Calculated properties

formula, symmetry, system, method, result
ordered W0.75Mo0.25Se0.5S1.5, P3m1, -, r²SCAN and r²SCAN+rVV10, static dielectric constant 11.4
MgGe2Se3, Immm, holes, HSE06 + spin-orbit coupling, Seebeck coefficient at 900 K (doping 1e+18 per cm³) 469 μV/K; Seebeck coefficient at 900 K (doping 1e+19 per cm³) 348 μV/K; Seebeck coefficient at 900 K (doping 1e+20 per cm³) 179 μV/K; Seebeck coefficient at 900 K (doping 1e+21 per cm³) 94 μV/K